{"formula": "ZnSc₂GaZrN₅", "sg": "P3m1", "xc": "DFT-r2SCAN", "formation energy [eV atom⁻¹]": -1.4}
{"formula": "titanium chromium carbide (Ti₃CrC)", "sg": "P2₁/m", "xc": "DFT-r2SCAN", "formation energy [eV atom⁻¹]": -0.4}
{"formula": "magnesium gallium carbide (MgGa₂C₂)", "sg": "P3", "xc": "DFT-r2SCAN", "formation energy [eV atom⁻¹]": 0.0}
{"formula": "AgVNO₅", "sg": "C2/m", "xc": "r2SCAN+U+rVV10", "formation energy [eV atom⁻¹]": -1.2}
{"formula": "AlTe₂I", "sg": "I2₁2₁2₁", "xc": "DFT-r2SCAN", "formation energy [eV atom⁻¹]": -0.4}
{"formula": "barium magnesium oxide (Ba₃MgO₄)", "sg": "Pmc2₁", "xc": "DFT-r2SCAN", "formation energy [eV atom⁻¹]": -2.7}
{"formula": "TiNi₂Si₂Bi", "sg": "P4mm", "xc": "DFT-r2SCAN", "formation energy [eV atom⁻¹]": -0.4}
{"formula": "potassium samarium antimonide (K₃SmSb₂)", "sg": "Ibam", "xc": "r2SCAN+rVV10", "formation energy [eV atom⁻¹]": -0.8}
{"formula": "ordered MgSiTe₂.₅S₀.₅", "sg": "P2", "xc": "r2SCAN+rVV10", "formation energy [eV atom⁻¹]": -0.4}
{"formula": "IrCuSi2", "sg": "C2/m", "xc": "DFT-r2SCAN", "formation energy [eV atom⁻¹]": -0.4}
{"formula": "Na2V6O15", "sg": "P21/m", "xc": "r2SCAN+U", "formation energy [eV atom⁻¹]": -2.4}
{"formula": "RuPoBr₆", "sg": "Cm", "xc": "r2SCAN+rVV10", "formation energy [eV atom⁻¹]": -0.4}
{"formula": "PtTiSF₆", "sg": "I-42d", "xc": "r2SCAN+U+rVV10", "formation energy [eV atom⁻¹]": -2.5}
{"formula": "niobium iron nickel arsenide (NbFeNiAs)", "sg": "Pmm2", "xc": "r2SCAN+rVV10", "formation energy [eV atom⁻¹]": -0.4}
{"formula": "indium tungsten nitride (In₃WN₅)", "sg": "P-1", "xc": "DFT-r2SCAN", "formation energy [eV atom⁻¹]": -0.1}
{"formula": "zircon-type ZrSiO₄", "measured": "formation enthalpy = -3.5161 eV/atom (zircon, 298 K, drop solution calorimetry)", "xc": "DFT-r2SCAN", "formation energy [eV atom⁻¹]": -3.4}
{"formula": "CaCu₆MnTc₈O₂₄", "sg": "R3", "xc": "r2SCAN+U+rVV10", "formation energy [eV atom⁻¹]": -1.6}
{"formula": "silver nickel fluoride (AgNiF₃)", "sg": "Pnma", "xc": "r2SCAN+U", "formation energy [eV atom⁻¹]": -1.9}
{"formula": "Y-Cu compound YCu₂", "sg": "P6/mmm", "xc": "DFT-r2SCAN", "formation energy [eV atom⁻¹]": -0.2}
{"formula": "Ni-Bi compound Ni₂Bi", "sg": "Pnma", "xc": "r2SCAN+rVV10", "formation energy [eV atom⁻¹]": 0.2}
{"formula": "Ba₃LuSnTaO₉", "sg": "P3m1", "xc": "DFT-HSE06", "formation energy [eV atom⁻¹]": -2.9}
{"formula": "sodium beryllate", "sg": "Fmmm", "xc": "DFT-r2SCAN", "formation energy [eV atom⁻¹]": -1.9}
{"formula": "CsFe₁₂Si₁₆O₄₈", "sg": "C2", "xc": "r2SCAN+U+rVV10", "formation energy [eV atom⁻¹]": -2.5}
{"formula": "beryllium nickel oxide (Be₄NiO₃)", "sg": "P-4m2", "xc": "DFT-r2SCAN", "formation energy [eV atom⁻¹]": -2.3}